Calculated properties

Calculations on a neutral Pb vacancy in a sheet of PbZnTe2 (36-atom cell, from the pure elements) with r²SCAN yield a defect formation energy of 2.6 eV.
With PBEsol, we obtain for the (010) surface of MnP-type tungsten phosphide (9.7 Å thin film) a vacuum work function of 4.5 eV.
Calculations on the point defect V_O (q = 0) (next to 2 Ru) in Ba2 O6 Ru1 Ti1 (space group P4/mmm, No. 123) (supercell of 40 atoms) with PBEsol yield a density of electronic states g(E) within roughly 0.4 eV on either side of the Fermi level of 0.314 states/eV per atom, a DOS spin polarization near EF of -6.07 %, a total spin moment per cell of 2.738 μB and a maximum spin magnetic moment on a single atom of 0.844 μB.
Calculations on a slab model of the (11-20) surface of Ti2O3 (titanium(III) oxide) (slab thickness of about 8 Å) with r²SCAN yield an electron affinity χ of 3.8 eV.
Calculations on the (100) surface of Cu1 Fr1 O2 (space group Cmcm, No. 63) (8.2 Å thin film) with r²SCAN yield an ionization energy of 3.7 eV.
With PBEsol, we obtain for Ge2 Mo1 Si2 W1 (space group Amm2, No. 38) a volume per atom of 14 Å³ per atom.
With PBEsol, we obtain for the (110) surface of Co1 Fe5 Pt4 (space group Pmmm, No. 47) (4.3 Å thin film) a mean distance to the closest neighbouring atom of 2.484 Å, a film thickness measured between the outermost atomic centers of 2.459 Å and a minimum distance between any two atoms of 2.333 Å.
With r²SCAN, we obtain for Ba1 Sn2 Sr3 Te6 (space group P1, No. 1) a directional harmonic mean hole mass ⟨1/mh*⟩⁻¹ of 0.705 mₑ and a Ba2SnTe3–Sr2SnTe3 mixing energy (C2/c endmembers as reference) of 4.806 meV atom⁻¹.